Computed values

## PbSn<sub>5</sub>Se<sub>6</sub> in C2/m, neutral F<sub>i</sub>, 36-atom cell, from the pure elements
SevenNet-l3i5 (machine-learned potential) results
defect formation energy: -2.62 eV

## HfZrSe<sub>3</sub>Te in C2/m, neutral Zr<sub>Hf</sub>, 36-atom cell, from the pure elements
r²SCAN+D3(BJ)-ATM results
defect formation energy: -0.13 eV

## La2NiGeO6 in C2/m, neutral La vacancy, 30-atom cell, from the pure elements
r2SCAN results
remark: not the ground state
defect formation energy: 11.60 eV

## Y8PtSe3S4 in R-3m, neutral Y vacancy (next to 3 S and 3 Se), 64-atom cell, from the pure elements
LDA results
remark: doubtful: it includes the strain energy of another functional's geometry
defect formation energy: 1.95 eV

## Pb<sub>5</sub>CdS<sub>3</sub>Se<sub>3</sub> in Pmm2, neutral V<sub>Pb</sub> (site 4 of 5), 24-atom cell, from the pure elements
PBEsol results
defect formation energy: 2.19 eV

## Mg3VO4 in P2/c, neutral Li interstitial, 32-atom cell, from the pure elements
HSE06 results
remark: doubtful: it includes the strain energy of another functional's geometry
defect formation energy: 6.08 eV

## Y<sub>2</sub>Pt<sub>3</sub>AlSi<sub>4</sub> in P-4m2, neutral V<sub>Pt</sub> (4-fold site), 30-atom cell, from the pure elements
PET-OMat-S (machine-learned potential) results
defect formation energy: 3.00 eV

## NbW<sub>4</sub>S<sub>10</sub> in Cm, neutral V<sub>S</sub> (site 6 of 10), 30-atom cell, from the pure elements
LDA results
remark: doubtful: it includes the strain energy of another functional's geometry
defect formation energy: 3.54 eV

## SrLa<sub>2</sub>Ag<sub>2</sub>Al<sub>7</sub> in C2/m, neutral V<sub>Al</sub> (6-fold site), 36-atom cell, from the pure elements
vdW-DF-cx results
remark: doubtful: it includes the strain energy of another functional's geometry
defect formation energy: 2.20 eV

## HCoO<sub>2</sub> in R-3m, neutral V<sub>O</sub>, 64-atom cell, from the pure elements
r²SCAN+rVV10 results
defect formation energy: 3.67 eV

## ordered Si<sub>0.5</sub>Ge<sub>0.125</sub>Sn<sub>0.375</sub> in P3m1, neutral V<sub>Ge</sub>, 32-atom cell, from the pure elements
r2SCAN results
defect formation energy: 1.60 eV

## Mg3ZrIr4 in P4/mmm, neutral Mg-on-Ir antisite, 32-atom cell, from the pure elements
r²SCAN+SOC results
remark: doubtful: it includes the strain energy of another functional's geometry
defect formation energy: 0.71 eV

## Pt<sub>3</sub>Cu<sub>5</sub> in R-3m, neutral V<sub>Pt</sub>, 32-atom cell, Cu-rich
SOGGA results
remark: doubtful: it includes the strain energy of another functional's geometry
defect formation energy: 2.06 eV

## Hf<sub>2</sub>TiVO<sub>8</sub> in Pmmm, neutral Ti<sub>Hf</sub> (site 2 of 2), 36-atom cell, from the pure elements
vdW-DF2 results
remark: doubtful: it includes the strain energy of another functional's geometry
defect formation energy: 0.91 eV

## Li<sub>3</sub>TaO<sub>4</sub> in I-43m, neutral V<sub>Li</sub>, 32-atom cell, from the pure elements
SevenNet-l3i5 (machine-learned potential) results
defect formation energy: 4.22 eV

## UPb<sub>2</sub>TeO<sub>8</sub> in P2<sub>1</sub>/c, neutral V<sub>O</sub> (site 3 of 4), 24-atom cell, from the pure elements
PBEsol results
defect formation energy: 4.09 eV